{"formula": "tetragonal La2RhPd", "sg": "P4/mmm", "xc": "mBEEF", "computed electronic band gap [eV]": 0.00}
{"formula": "orthorhombic YCo2SiAs", "sg": "Fmm2", "xc": "DFT-r2SCAN", "average volume per atom [Å³ per atom]": 15.1}
{"formula": "tetragonal SrGeN2", "sg": "I-42d", "xc": "RPA@r2SCAN", "ΔHf [eV atom⁻¹]": -0.68}
{"formula": "tetragonal ZrAuCd2", "sg": "P4/mmm", "xc": "DFT-HSE06", "ΔHf [eV atom⁻¹]": -0.19}
{"formula": "monoclinic Y4CNS2", "sg": "P2/m", "xc": "DFT-r2SCAN", "ΔHf [eV atom⁻¹]": -1.89}
{"formula": "hexagonal SrPt2Cd3", "sg": "P6/mmm", "xc": "DFT-PBEsol", "D_calc [g/cm3]": 10.54, "mean NN distance [Å]": 2.865, "unit-cell parameter a [Å]": 5.801, "lattice parameter c [Å]": 4.407, "⟨d⟩ from the Cd site to its 8 NNs [Å]": 2.834}
{"formula": "chalcopyrite zinc silicon nitride", "case": "external pressure of 10 GPa", "xc": "GW (G0W0 from r2SCAN)", "computed lowest direct band-gap energy E_dir [eV]": 4.985}
{"formula": "orthorhombic ZnSn3O4", "sg": "Pmm2", "xc": "r2SCAN+rVV10", "computed electronic band gap [eV]": 0.55}
{"formula": "trigonal Cs2KCl3", "sg": "P-3m1", "xc": "PET-MAD-S 1.6 (machine-learned potential)", "remark": "without LO-TO splitting", "top zone-centre optical mode [cm⁻¹]": 163}
{"formula": "VWSe2Te2", "sg": "P3m1", "xc": "rVV10", "remark": "without LO-TO splitting", "top zone-centre optical mode [cm⁻¹]": 301}
{"formula": "trigonal MgCd5S2Te4", "sg": "P3m1", "xc": "PET-OMAD-S (machine-learned potential)", "ΔHf [eV atom⁻¹]": -0.51}
{"formula": "orthorhombic MgZn2Se3", "sg": "Imm2", "xc": "AM05", "ΔHf [eV atom⁻¹]": -0.83}
{"formula": "B2 MnZn", "sg": "Pm-3m", "xc": "DFT-PBEsol", "magnetic moment per atom [Bohr magnetons per atom]": 1.39}
{"formula": "trigonal In5GaSe3S3", "sg": "P3m1", "case": "(0001) biaxial strain, ε∥ = +2.25%, ε⊥ = 0", "xc": "r2SCAN+D3(BJ)", "lowest Γ-point phonon frequency excluding acoustic modes (imaginary reported as negative) [cm⁻¹]": 14.20}
{"formula": "Y2TiInN", "sg": "P4/mmm", "xc": "DFT-r2SCAN", "⟨ρλ⟩ (orientational average) [10⁻¹⁶ Ω m²]": 39.36, "product of resistivity and electron mean free path in the ab plane [10⁻¹⁶ Ω m²]": 48.20, "ρλ figure of merit for c-axis transport [10⁻¹⁶ Ω m²]": 28.80}
{"formula": "orthorhombic Cd3SeS2", "sg": "Cmc21", "xc": "PET-OMat-S+D3(BJ) (machine-learned potential)", "excess enthalpy over a mechanical mixture of P63mc CdS and P63mc CdSe [meV per atom]": 1.379}
{"formula": "hexagonal CsYS2", "sg": "P63/mmc", "xc": "DFT-r2SCAN", "remark": "without LO-TO splitting", "top zone-centre optical mode [cm⁻¹]": 309}
{"formula": "hexagonal VZn2", "sg": "P6/mmm", "case": "in the unit cell of VCu2", "xc": "PBEsol+SOC", "D(E) averaged from about 0.2 eV below to about 0.2 eV above EF [states/eV per atom]": 0.929, "maximum site-projected spin moment [μ_B]": 0.949, "magnitude of the largest atomic orbital magnetic moment [μ_B]": 0.027}
{"formula": "orthorhombic InAl3P3As", "sg": "Amm2", "case": "external pressure of 0.5 GPa", "xc": "DFT-HSE06", "computed lowest direct band-gap energy E_dir [eV]": 1.794}
{"formula": "trigonal Al3BN3P", "sg": "P3m1", "case": "in the unit cell of Ga3BN3P", "xc": "PBEsol+D3(BJ)-ATM", "lowest Γ-point phonon frequency excluding acoustic modes (imaginary reported as negative) [cm⁻¹]": 136.4}
{"formula": "monoclinic AuSn2", "sg": "C2/m", "xc": "DFT-HSE06", "computed electronic band gap [eV]": 0.00, "lab value": "AuSn2 (Pbca): band gap = 0 eV (a metal, no gap)"}
{"formula": "monoclinic CdHgZn2Se4", "sg": "Cm", "xc": "DFT-PBEsol", "average volume per atom [Å³ per atom]": 25.3}
{"formula": "rhombohedral SrLa2SnO6", "sg": "R3", "xc": "MACE-MPA-0 (machine-learned potential)", "lowest Γ-point phonon frequency excluding acoustic modes (imaginary reported as negative) [cm⁻¹]": 102.4}
{"formula": "TiV2RuN2", "sg": "Imm2", "xc": "r2SCAN+SOC", "average volume per atom [Å³ per atom]": 10.9}
{"formula": "LaTiO", "sg": "P4/nmm", "xc": "MACE-MPA-0 (machine-learned potential)", "average volume per atom [Å³ per atom]": 17.7}
{"formula": "rhombohedral rubidium iodate", "sg": "R3m", "xc": "DFT-r2SCAN", "D_calc [g/cm3]": 4.616, "mean NN distance [Å]": 2.072, "unit-cell parameter a [Å]": 6.404, "lattice parameter c [Å]": 7.910, "⟨d⟩ from the Rb site to its 12 NNs [Å]": 3.239, "lab value": "density = 4.56 g/cm³, a = 4.52 Å (perovskite, pseudocubic one-formula cell)"}
{"formula": "Ga6P2As3Sb", "sg": "P-4m2", "case": "on the lattice of In6P2As3Sb", "xc": "GFN1-xTB (tight binding)", "lowest Γ-point phonon frequency excluding acoustic modes (imaginary reported as negative) [cm⁻¹]": 38.20}
{"formula": "orthorhombic Ta2NbAsP2", "sg": "Amm2", "xc": "DFT-HSE06", "computed electronic band gap [eV]": 0.00}
{"formula": "La2P", "sg": "Pnnm", "xc": "GAM", "average volume per atom [Å³ per atom]": 34.5}
{"formula": "Rb2InScS4", "sg": "P-3m1", "xc": "DFT-r2SCAN", "remark": "without LO-TO splitting", "top zone-centre optical mode [cm⁻¹]": 348}
{"formula": "triclinic Sn4S7O", "sg": "P1", "xc": "MACE-MPA-0 (machine-learned potential)", "lowest Γ-point phonon frequency excluding acoustic modes (imaginary reported as negative) [cm⁻¹]": 21.87}
{"formula": "33R-silicon carbide", "case": "+3% (0001) biaxial strain", "xc": "DFT-PBEsol", "static dielectric constant ε0": 10.9, "lab value": "unstrained SiC (4H, P63mc): static permittivity = 10"}